| formula | theory | remark | ΔE_rxn (species adsorbed separately) [eV] |
|---|---|---|---|
| step in which adsorbed CH3NCCH2 and adsorbed O react to give adsorbed CH3NCCH and adsorbed OH on Ru(10-11) | RPBE//rev-vdW-DF2 | not checked against measurements | 0.40 |